Simulation summary

hexagonal La2O3 (space group P-3m1), Si on La's site next to Sr on La's site, charge +1, spin 1/2, about C1 symmetry, nucleus: La with 7 O at 2.33 to 2.69 Å, 2.61 Å from the atom with the most spin | r²SCAN on HSE06 geometries (remark: a lower, rearranged state exists; the isotropic part lacks core polarization) | isotropic HFCC for lanthanum-139 15.4 MHz | lanthanum-139 axial hyperfine parameter b (with A∥ = a + 2b) 32.3 MHz